First-principles data

| Formula | Space group | System | Functional | Cell volume per atom [Å^3/atom] |
|---|---|---|---|---|
| CsRbPdGe₂ | P6̄m2 | - | PBEsol | 43.3 |
| RuTi₃Al₄ | P4/mmm | - | MACE-MPA-0 (machine-learned potential) | 15.4 |
| PdNi₂B | Cmcm | - | PET-OMat-S (machine-learned potential) | 10.5 |
| Mg₆SnAl | P4/mmm | +1% biaxial strain in the (100) plane | PBEsol | 21.6 |
| FeCo₃Pd | P1 | P1 order | PBEsol | 11.5 |
| Ge6H22N2O6P2 | P21/c | - | r2SCAN+D3(BJ) | 12.3 |
| Kr | Fm3̄m | at 6 GPa | r2SCAN+D3(BJ) | 30.1 |
| AuInS₂ | P4₂/m | +1% biaxial strain in the (001) plane | CHGNet 0.3.0 (machine-learned potential) | 30.9 |
| Au₃Ga | Immm | - | optB86b-vdW | 17.3 |
| GaAlN2 | P3m1 | P3m1 order with 25% unlike pairs | PET-OMAD-S (machine-learned potential) | 10.9 |
| Sr₂AuCuP₂ | P6̄m2 | - | PET-OMat-S (machine-learned potential) | 22.4 |
| AlSe | I4/mmm | - | PET-OMat-S (machine-learned potential) | 20.4 |